DFT results

* GeP₂Se₆ in R3: r²SCAN+rVV10 bulk modulus B 24 GPa
* Sr7Au5 in C2/m: r²SCAN+rVV10 bulk modulus B 32 GPa
* K2Ni3F8 in R-3m: r²SCAN+U bulk modulus B 52 GPa
* Zr4CN in C2/m: DFT-r2SCAN bulk modulus B 136 GPa